[r²SCAN+rVV10] BuNH2 adsorbed on amorphous SiO2 with 4.1 F per nm², coverage 0.69 per nm², intact (remark: distant slab atoms move, so it may depend on the cell's size; one small patch, and a learned potential made the glass; the surface is metastable, as it has a lower form): shortest bond from adsorbate N to surface Si = 1.91 Å, largest C-N bond length change, adsorbed minus free molecule = 0.035 Å, maximum adsorption-induced C–C bond length change = -0.010 Å
[rev-vdW-DF2] SiHN(C(CH3)(NCH3))(CH3) adsorbed on Si-terminated IrSi(011) (axes b < a < c): shortest N–Si bond length between adsorbate and surface = 1.85 Å, shortest Si–Ir bond length between adsorbate and surface = 2.30 Å, longest C-N bond length in the adsorbate = 1.47 Å, internal C-C bond length of the adsorbate = 1.50 Å, d_N–Si of the adsorbed species = 1.84 Å, d_Si–H of the adsorbed species = 1.50 Å
[r²SCAN+rVV10] Ta(NMe2)5 adsorbed on bare Si(100), with buckled dimers (p(2×2)), intact molecule, surface coverage 0.85 nm^-2 (remark: partly dissociated, with a bond stretched by over 18%; at best metastable, as a reacted form is lower in r2SCAN+rVV10): shortest bond from adsorbate N to surface Si = 1.90 Å, largest Ta-N bond length change, adsorbed minus free molecule = 0.442 Å, largest C-N bond length change, adsorbed minus free molecule = 0.042 Å, largest C-H bond length change, adsorbed minus free molecule = -0.013 Å
[rev-vdW-DF2] CH₃N(CH₃)CH₂CHN(CH₃)CH₃ adsorbed on the (111) facet of CoSi₂ with Si as the terminating layer: shortest N–Si bond length between adsorbate and surface = 1.96 Å, shortest C–Co bond length between adsorbate and surface = 2.11 Å, longest C-N bond length in the adsorbate = 1.54 Å, internal C-C bond length of the adsorbate = 1.52 Å
[rev-vdW-DF2] SiH₃N(CH₃)₂ adsorbed on CoSi(100) exposing both Co and Si atoms (remark: some starts fell apart, so it may be short-lived): shortest N–Si bond length between adsorbate and surface = 1.98 Å, shortest Si–Co bond length between adsorbate and surface = 2.22 Å, shortest bond from adsorbate Si to surface Si = 2.74 Å, shortest H–Co bond length between adsorbate and surface = 1.52 Å, d_C–N of the adsorbed species = 1.48 Å, d_N–Si of the adsorbed species = 1.89 Å
[rev-vdW-DF2] NH₂ surface species on an MoSi₂(112) slab (tetragonal, Si-terminated): shortest N–Si bond length between adsorbate and surface = 1.72 Å, d_N–H of the adsorbed species = 1.02 Å
[r²SCAN+rVV10] SiMe3(NMe2) adsorbed on bare Si0.5Ge0.5(100), with buckled dimers (p(2×2)), intact molecule, surface coverage 0.82 nm^-2 (remark: one random arrangement of the alloy): shortest bond from adsorbate N to surface Si = 1.99 Å, largest Si-N bond length change, adsorbed minus free molecule = 0.126 Å, largest C-N bond length change, adsorbed minus free molecule = 0.050 Å, largest C-H bond length change, adsorbed minus free molecule = -0.013 Å
[rev-vdW-DF2] CH₃NH* on Si-terminated PtSi(011) (setting with b < a < c): shortest N–Si bond length between adsorbate and surface = 1.71 Å, d_C–H of the adsorbed species = 1.10 Å, d_C–N of the adsorbed species = 1.46 Å, d_N–H of the adsorbed species = 1.02 Å
[r²SCAN+rVV10] HNEtMe adsorbed on bare NiSi(010), in the setting Pnma, whose b is the shortest axis, coverage 0.89 per nm², intact (remark: the thin slab distorts; the surface is metastable, as it has a lower form): shortest bond from adsorbate N to surface Si = 1.95 Å, largest C-N bond length change, adsorbed minus free molecule = 0.041 Å, largest C-H bond length change, adsorbed minus free molecule = -0.014 Å, largest N-H bond length change, adsorbed minus free molecule = 0.014 Å
[rev-vdW-DF2] SiCl₃OCH(CH₂N(CH₃)₂)(CH₃) adsorbed on a silicon-terminated NiSi₂(111) slab: shortest N–Si bond length between adsorbate and surface = 2.12 Å, internal C-C bond length of the adsorbate = 1.52 Å, longest C-N bond length in the adsorbate = 1.49 Å, d_C–O of the adsorbed species = 1.45 Å, d_O–Si of the adsorbed species = 1.62 Å, longest Si-Cl bond length in the adsorbate = 2.05 Å
[rev-vdW-DF2] SiN(CH3)2 adsorbed on Si-terminated MnP-type RhSi(011) (axes b < a < c): shortest N–Si bond length between adsorbate and surface = 1.89 Å, shortest Si–Rh bond length between adsorbate and surface = 2.36 Å, shortest bond from adsorbate Si to surface Si = 2.88 Å, longest C-N bond length in the adsorbate = 1.49 Å, d_N–Si of the adsorbed species = 2.03 Å
[rev-vdW-DF2] NH₂ adspecies on the Si termination of C54 TiSi₂(111): shortest N–Si bond length between adsorbate and surface = 1.80 Å, shortest N–Ti bond length between adsorbate and surface = 2.29 Å, d_N–H of the adsorbed species = 1.02 Å
[rev-vdW-DF2] SiH3N(CH3)2 adsorbed on Si-terminated ZrSi2(021) (axes c < a < b): shortest N–Si bond length between adsorbate and surface = 1.97 Å, shortest bond from adsorbate Si to surface Si = 2.65 Å, shortest Si–Zr bond length between adsorbate and surface = 2.70 Å, shortest H–Zr bond length between adsorbate and surface = 1.99 Å, d_C–N of the adsorbed species = 1.49 Å, d_N–Si of the adsorbed species = 1.98 Å
[rev-vdW-DF2] CH3NH adsorbed on Ni-terminated δ-Ni2Si(100) (axes b < a < c): shortest N–Si bond length between adsorbate and surface = 1.84 Å, shortest N–Ni bond length between adsorbate and surface = 1.99 Å, d_C–H of the adsorbed species = 1.10 Å, d_C–N of the adsorbed species = 1.48 Å, d_N–H of the adsorbed species = 1.03 Å
[r²SCAN+rVV10] NH3 adsorbed on amorphous Si3N4 with 4.3 F and 4.3 NH per nm², coverage 0.86 per nm², intact (remark: one small patch, and a learned potential made the glass; the surface is metastable, as it has a lower form): shortest bond from adsorbate N to surface Si = 2.01 Å, minimum H···N distance of the N–H···N hydrogen bonds donated by the adsorbate = 2.07 Å, largest N-H bond length change, adsorbed minus free molecule = 0.011 Å
[rev-vdW-DF2] CH3C(CH3)N adsorbed on Si-terminated Mo3Si(110): shortest N–Si bond length between adsorbate and surface = 1.79 Å, shortest N–Mo bond length between adsorbate and surface = 2.19 Å, internal C-C bond length of the adsorbate = 1.50 Å, d_C–N of the adsorbed species = 1.29 Å